| formula | space group | system | functional | remark | classical capture barrier from the configuration-coordinate curves (electron capture at charge 0) [eV] |
|---|---|---|---|---|---|
| monoclinic HfO2 | P21/c | interstitial O, net spin 0 μB at charge 0 and 1 μB at charge -1 | HISS | a lower electronic state was found; one charge is never the lowest (negative U); one vibration describes it poorly; such barriers missed their lab check, and real ones can be far lower | 0.13 |